DFT results

LAK on r2SCAN geometries run on a-InZnO (In:Zn = 1:2), O atom (bonded to 1 In and 3 Zn; 3.94 Å from the defect) at interstitial H (charge -1; as H on metal; nearest metals In at 1.8 Å, Zn at 1.9 Å, Zn at 2.1 Å, In at 2.9 Å and In at 2.9 Å) (remark: such values missed their lab check; a learned potential made the glass; usually not the lowest form at this charge) finished: quadrupole coupling C_Q of ¹⁷O = 1.68 MHz
r2SCAN+rVV10 run on a-GeSe, reaction Ge-Se + NH3 → Ge-NH2 + H-Se of one molecule with one Ge-Se bond, scission of a representative 2.4 Å bond, with 4 Se around the attacked germanium and 2 Ge subtending 98° at the leaving selenium (remark: a learned potential made the glass; other bonds change too) finished: zero-point correction to the energy of the molecule beside the bond before it reacts (relative to the free gas and the empty glass) = 0.12 eV
r2SCAN+rVV10//rev-vdW-DF2 run on the reaction CFO* → CO* + F* on Ir(100) (remark: not checked against measurements) finished: reaction energy (each species adsorbed separately) = -0.86 eV
HSE06 hybrid DFT run on rutile TiO2 (space group P42/mnm), Ca on Ti's site (remark: the host's gap is unsure) finished: transition level above valence band (0/-2) = 0.76 eV, transition level below conduction band (0/-2) = 2.66 eV
r2SCAN meta-GGA run on a-GaZnO (Ga:Zn = 2:1), metal atom (of those within 4 Å) whose 1s level changes most at interstitial H (charge +1) (remark: such values missed their lab check; a learned potential made the glass; some sites include a lasting rearrangement of the glass) finished: size of the quadrupole coupling C_Q of ⁶⁷Zn (mean over 13 sites where that is Zn) = 26.1 MHz, size of the quadrupole coupling C_Q of ⁶⁷Zn (lowest of 13 sites where that is Zn) = 10.8 MHz, size of the quadrupole coupling C_Q of ⁶⁷Zn (highest of 13 sites where that is Zn) = 42.8 MHz, scatter (1σ) of the size of the quadrupole coupling C_Q of ⁶⁷Zn (over 13 sites where that is Zn) = 8.8 MHz, size of the quadrupole coupling C_Q of ⁷¹Ga (mean over 19 sites where that is Ga) = 18.8 MHz, size of the quadrupole coupling C_Q of ⁷¹Ga (lowest of 19 sites where that is Ga) = 6.7 MHz
r2SCAN meta-GGA run on amorphous In-Ga-Zn oxide (In:Ga:Zn = 5:1:6), O atom (bonded to 2 In and 1 Zn; 3.57 Å from the defect) at an O vacancy (charge +2; the missing O was bonded to 1 In and 3 Zn; nearest metals Zn at 2.2 Å, In at 2.3 Å, Zn at 2.3 Å, Zn at 2.9 Å and Zn at 3.7 Å) (remark: such values missed their lab check; a learned potential made the glass; includes a lasting rearrangement of the glass) finished: quadrupole coupling C_Q of ¹⁷O = 4.27 MHz, field-gradient asymmetry η = 0.64
r2SCAN meta-GGA run on tetragonal RuO₂ (space group P4₂/mnm, #136), Bᵢ center, most stable position, B coordination: 4 O (remark: run without spin, though r2SCAN would give the crystal moments) finished: vibrational energy ħω of B in the fixed host (lowest of three modes) = 92 meV, vibrational energy ħω of B in the fixed host (middle of three modes) = 103 meV, vibrational energy ħω of B in the fixed host (highest of three modes) = 103 meV
r2SCAN meta-GGA run on cubic CoSi₂ (space group Fm3̄m, #225), Hᵢ center, most stable position, H coordination: 1 Co finished: vibrational energy ħω of H in the fixed host (lowest of three modes) = 76 meV, vibrational energy ħω of H in the fixed host (middle of three modes) = 76 meV, vibrational energy ħω of H in the fixed host (highest of three modes) = 262 meV
HSE06 on r2SCAN+rVV10 geometries run on single layer of SnS-type SnGeSSe with Ge and Se in the upper sublayer and Sn and S in the lower sublayer, fixed-lattice homogeneous switching (remark: not checked against measurements; not at this method's own saddle) finished: switching barrier = 237.52 meV per 4-atom cell
GGA-PBEsol run on (101) surface of α-cristobalite SiO₂ with 4.9 Q³ silanols/nm², band of the bend of CH bonded to two C and Hf (the 4th highest in wavenumber of 5 such; 2 modes per cell) at the reacting site after the step O-Hf(C5H5)(NMe2)(OH)* + H2O → O-Hf(C5H5)(OH)2* + HNMe2 (earlier: HfCp(NMe2)3 binds at O-H and loses NMe2 as HNMe2, then H2O replaces the grafted group's NMe2 with OH, releasing HNMe2), 1.6 nm² surface cell (remark: not checked against measurements; the product may have lower forms; rough, from few k-points) finished: infrared intensity (per cell, summed over both in-plane directions) = 1.2 km/mol
PBEsol (partly with r2SCAN force constants) + T-matrix and Boltzmann transport run on alpha-Ge, Na_Ge center, charge state -3, Na relaxed off-center, resembling an interstitial–vacancy pair, free-carrier scattering neglected (remark: the same calculation in r2SCAN missed its lab check on dopants that give free carriers; from a small supercell, whose images affect the defect strongly; the host's gap nearly or wholly closes in this functional; rough, as an atom is too loosely held to be harmonic; sensitive to a small gap between the defect's levels) finished: threshold defect concentration (lowering the lattice thermal conductivity at 300 K by 10%) = 3.3e+18 cm⁻³, threshold defect concentration (lowering the lattice thermal conductivity at 300 K by 50%) = 5.3e+19 cm⁻³
r2SCAN on HSE06 geometries run on baddeleyite (ZrO₂), nearest-neighbor Ga_Zr–C_O pair, charge +2, spin 1/2, on the O site with 3 Zr at a mean 2.09 Å, about C1 symmetry, nucleus: Zr with 6 O at 2.02 to 2.28 Å and 1 C at 2.68 Å, 2.68 Å from the atom with the most spin finished: quadrupole coupling eQVzz/h of ⁹¹Zr = -61.5 MHz, net spin on the atom (in its Voronoi cell) = 0.148 electrons
ωB97M-V//r2SCAN+rVV10 run on β-Si₃N₄ (0001) slab with 6.0 surface NH₂ and 6.0 surface NH per square nanometer, etch step (*N)2SiF2 + HF(g) → (*N)SiF3 + *NH (HF breaking the Si-N back bond; once the site has reacted with 1 HF; the site also has a dative bond to *NH2), 1.50 nm² supercell (remark: not checked against measurements; other bonds change too) finished: reaction energy (from the separated reactants to the product, at the best site found) = -1.59 eV
r2SCAN+rVV10 run on one Cs atom on free-standing monolayer h-BN with a four-atom hole (one N and its three neighbours) whose 6 rim atoms each carry one H, where it lands finished: Bader charge of Cs = 0.25 e, Hirshfeld moment of Cs = 0.65 μB, net spin moment = 1 μB, shortest Cs-N distance = 3.55 Å, shortest Cs-B distance = 3.63 Å
r2SCAN ΔSCF on HSE06 geometries run on amorphous HfO2 on amorphous SiO2, O atom (bonded to 1 H at 0.98 Å, 1 Si at 1.66 Å and 1 Hf at 2.35 Å; bonded to the added H; 0.7 Å into the amorphous SiO2 from the interface) at interstitial H (charge +1; 0.9 Å into the amorphous SiO2 from the interface) in a stack (remark: atoms' shifts narrowly missed their lab check; one small model of the interface; includes this model's interface dipole) finished: core-level O 1s binding-energy shift (relative to the mean line inside the amorphous HfO2 without the defect) = 3.13 eV
RPBE//rev-vdW-DF2 run on step BH₃* + Cl* → BH₂* + HCl* on Rh(211) with a preadsorbed Cl coverage of 5.6 nm⁻², supercell area of 1.07 nm² (remark: the layer rearranges into a higher form than its reference, and a lower one may exist) finished: activation barrier from the separately adsorbed reactants = 0.29 eV, reverse activation barrier from the separately adsorbed products = 0.46 eV
PBE0-D3(BJ)//ωB97X-D3(BJ) run on vapor-phase conversion of RuH₂(O)F₂ and AlH₃ into RuH₃(O)F and AlH₂F by exchange of ligands (remark: not checked against measurements; a species has a lower, rearranged form) finished: reaction enthalpy at 298 K = -215.6 kJ/mol
B3LYP-D4/C-PCM with no outer waters run on aqueous-phase [Rh(C₃H₄N₂)(OH)(H₂O)₄]2+, octahedral, singlet, ligand bound by 1 ring N, protonated at ring N; ligand, in any protonation state: pyrazole finished: O-H bond length of the most positive H = 0.975 Å, zero-point energy = 498.3 kJ/mol, coordination number of Rh = 6
HISS run on HfZrO4 (space group Pc), Au on Hf's site, net spin 1 μB at charge -4 and 0 μB at charge -5, in a metastable form at charge -4 (remark: one charge is never the lowest (negative U); it has rearranged away from the named sites; an unsure charge correction; the host also self-traps holes; such barriers missed their lab check, and real ones can be far lower) finished: Marcus capture barrier (hole capture at charge -5) = 2.26 eV
r2SCAN+rVV10//rev-vdW-DF2 run on the reaction HCOOH* → CHOH* + O* on Mo(321) precovered with 2.4 (Cp) per nm², 1.67 nm² cell (remark: the same calculation in rev-vdW-DF2 missed its lab check on clean surfaces' barriers; the layer has a lower arrangement that the search missed; any barrier to entering the layer is left out) finished: energy of the transition state relative to the gas-phase reactant = -1.65 eV
r2SCAN meta-GGA run on amorphous In-Ga-Zn oxide (In:Ga:Zn = 3:2:1), Ga atom (bonded to 4 O; 3.57 Å from the defect) at an O vacancy holding two H (charge +2; as one H on metal and a hydroxyl; the missing O was bonded to 2 In and 2 Ga; nearest metals Ga at 1.7 Å, In at 2.3 Å, In at 2.4 Å, Ga at 2.6 Å and In at 3.5 Å) (remark: not checked against measurements; a learned potential made the glass; without the cell's charged background, about 0.2 eV higher per unit of positive charge; with the core hole its sign may differ) finished: initial-state Ga 1s binding-energy shift (relative to its element's mean in the defect-free film) = 0.23 eV, initial-state Ga 1s binding-energy shift (relative to the same atom without the defect) = 0.01 eV
LAK on r2SCAN geometries run on amorphous In-Zn oxide (In:Zn = 1:3), O atom (bonded to 4 Zn; 2.34 Å from the defect) at an O vacancy holding two H (charge +2; as one H on metal and a hydroxyl; the missing O was bonded to 1 In and 3 Zn; nearest metals In at 1.9 Å, Zn at 2.2 Å, Zn at 2.2 Å, Zn at 2.3 Å and In at 3.3 Å) (remark: such values missed their lab check; a learned potential made the glass) finished: quadrupole coupling C_Q of ¹⁷O = -1.96 MHz
r2SCAN meta-GGA run on a-InGaO (In:Ga = 3:1), 13 non-hydroxyl O atoms (those within 4 Å of the defect) at interstitial H (charge +1; as a hydroxyl; nearest metals In at 2.5 Å, In at 2.7 Å, In at 2.9 Å, In at 3.2 Å and In at 3.3 Å) (remark: not checked against measurements; a learned potential made the glass; without the cell's charged background, about 0.2 eV higher per unit of positive charge) finished: mean initial-state O 1s binding-energy shift (relative to the same atoms without the defect) = 0.02 eV
HSE06 hybrid DFT run on polar orthorhombic HfO₂ (space group Pca2₁, #29), nearest-neighbor V_O–Y_Hf pair, charge-state-specific ground-state geometry (remark: not checked against measurements) finished: relaxation volume (charge -1, Fermi level at the valence band top) = 4.8 Å³, relaxation volume (charge -1, Fermi level at the conduction band bottom) = 3.4 Å³, slope of the formation energy with tensile biaxial strain in the (001) plane (charge -1, Fermi level at the valence band top) = -101 meV/%, slope of the formation energy with tensile strain under uniaxial stress along [100] (charge -1, Fermi level at the valence band top) = -2 meV/%